Calculated properties

| compound | space group | case | theory | result |
|---|---|---|---|---|
| Co6Ga5Ge | Cmmm | opposite spins on successive (001) layers | r2SCAN meta-GGA | near-Fermi-level density of states (DOS, window half-width ≈ 0.4 eV) 0.341 states/eV per atom; highest spin moment of any atom 0.784 μB |
| CeCoAl4 | Cmcm | - | r2SCAN meta-GGA | near-Fermi-level density of states (DOS, window half-width ≈ 0.4 eV) 0.981 states/eV per atom |